DFT results

InRuSbO6 in P42nm was studied in r²SCAN, where its energy separation to the next valence band of the same spin equals 0.20 eV.